Calculated properties

With DFT (r2SCAN), we obtain for Nb2PtSn (No. 123) a Nb 4d contribution to N(EF) in states per eV per Nb atom of 0.89, a Pt 5d contribution to N(EF) in states per eV per Pt atom of 0.42, a Sn 5s contribution to N(EF) in states per eV per Sn atom of 0.008 and a Sn 5p contribution to N(EF) in states per eV per Sn atom of 0.18.

With DFT (r2SCAN), we obtain for β-HfNi3 a Hf 5d contribution to N(EF) in states per eV per Hf atom of 0.12 and a Ni 3d contribution to N(EF) in states per eV per Ni atom of 0.20.

With DFT (r2SCAN), we obtain for Ni5AlSi2 (Pbam) a Ni 3d contribution to N(EF) in states per eV per Ni atom of 0.54, an Al 3p contribution to N(EF) in states per eV per Al atom of 0.15 and a Si 3p contribution to N(EF) in states per eV per Si atom of 0.34.

Calculations on IrRh2Te6 (No. 12) with DFT (r2SCAN) yield a Rh 4d contribution to N(EF) in states per eV per Rh atom of 0.19, an Ir 5d contribution to N(EF) in states per eV per Ir atom of 0.20, a Te 5s contribution to N(EF) in states per eV per Te atom of 0.021 and a Te 5p contribution to N(EF) in states per eV per Te atom of 0.12.

With DFT (r2SCAN), we obtain for Lu2CoGe2 (C2/m) a Lu 5d contribution to N(EF) in states per eV per Lu atom of 0.47, a Lu 4f contribution to N(EF) in states per eV per Lu atom of 0.003, a Co 3d contribution to N(EF) in states per eV per Co atom of 0.88, a Ge 4s contribution to N(EF) in states per eV per Ge atom of 0.012 and a Ge 4p contribution to N(EF) in states per eV per Ge atom of 0.19.

Calculations on As2Cu4Y (No. 136) with DFT (r2SCAN) yield an Y 4d contribution to N(EF) in states per eV per Y atom of 0.69, a Cu 3d contribution to N(EF) in states per eV per Cu atom of 0.080, an As 4s contribution to N(EF) in states per eV per As atom of 0.026 and an As 4p contribution to N(EF) in states per eV per As atom of 0.16.

With DFT (r2SCAN), we obtain for Bi2In8Rh (No. 8) a Rh 4d contribution to N(EF) in states per eV per Rh atom of 0.49, an In 5s contribution to N(EF) in states per eV per In atom of 0.12, an In 5p contribution to N(EF) in states per eV per In atom of 0.30, a Bi 6s contribution to N(EF) in states per eV per Bi atom of 0.048 and a Bi 6p contribution to N(EF) in states per eV per Bi atom of 0.49.

With r²SCAN+rVV10, we obtain for Te6TiV2 (No. 2) a Ti 3d contribution to N(EF) in states per eV per Ti atom of 0.31, a V 3d contribution to N(EF) in states per eV per V atom of 0.71, a Te 5s contribution to N(EF) in states per eV per Te atom of 0.003 and a Te 5p contribution to N(EF) in states per eV per Te atom of 0.17.

With DFT (r2SCAN), we obtain for Re3TiV2 (No. 123) a Ti 3d contribution to N(EF) in states per eV per Ti atom of 0.29, a V 3d contribution to N(EF) in states per eV per V atom of 0.28 and a Re 5d contribution to N(EF) in states per eV per Re atom of 0.51.

Calculations on AgAu10Ba (No. 47) with DFT (r2SCAN) yield a Ba 5d contribution to N(EF) in states per eV per Ba atom of 0.33, an Ag 4d contribution to N(EF) in states per eV per Ag atom of 0.013 and an Au 5d contribution to N(EF) in states per eV per Au atom of 0.068.

With DFT (r2SCAN), we obtain for YPd4In6 (I-42m) an Y 4d contribution to N(EF) in states per eV per Y atom of 0.52, a Pd 4d contribution to N(EF) in states per eV per Pd atom of 0.15, an In 5s contribution to N(EF) in states per eV per In atom of 0.037 and an In 5p contribution to N(EF) in states per eV per In atom of 0.34.

Calculations on La2Co2Al (Cmmm) with DFT (r2SCAN) yield a La 5d contribution to N(EF) in states per eV per La atom of 0.43, a La 4f contribution to N(EF) in states per eV per La atom of 0.079, a Co 3d contribution to N(EF) in states per eV per Co atom of 0.31 and an Al 3p contribution to N(EF) in states per eV per Al atom of 0.52.

Calculations on Ca2IrPd3Si4 (No. 115) with DFT (r2SCAN) yield a Ca 3d contribution to N(EF) in states per eV per Ca atom of 0.31, an Ir 5d contribution to N(EF) in states per eV per Ir atom of 0.47, a Pd 4d contribution to N(EF) in states per eV per Pd atom of 0.20 and a Si 3p contribution to N(EF) in states per eV per Si atom of 0.35.

Calculations on V5MoRu4 (P4/mmm) with DFT (r2SCAN) yield a V 3d contribution to N(EF) in states per eV per V atom of 1.20, a Mo 4d contribution to N(EF) in states per eV per Mo atom of 0.24 and a Ru 4d contribution to N(EF) in states per eV per Ru atom of 0.53.

With DFT (r2SCAN), we obtain for La6Au2Al (Immm) a La 5d contribution to N(EF) in states per eV per La atom of 1.22, a La 4f contribution to N(EF) in states per eV per La atom of 0.14, an Au 5d contribution to N(EF) in states per eV per Au atom of 0.074 and an Al 3p contribution to N(EF) in states per eV per Al atom of 0.43.

Calculations on NbTa5Ti2 (No. 139) with DFT (r2SCAN) yield a Ti 3d contribution to N(EF) in states per eV per Ti atom of 1.46, a Ta 5d contribution to N(EF) in states per eV per Ta atom of 1.05 and a Nb 4d contribution to N(EF) in states per eV per Nb atom of 0.90.